Calculated properties

Task: estimate the DD-PBE0 on HSE06 geometries result for Ge on Al's site next to Ti on Al's site in wurtzite AlN (P63mc) (charge +1, spin 1/2, about Cs symmetry, nucleus: Al with 4 N at 1.88 to 1.91 Å, 3.02 Å from the atom with the most spin).
Answer: ²⁷Al CQ -2.23 MHz and spin density integrated over the atom's Voronoi cell 0.005 electrons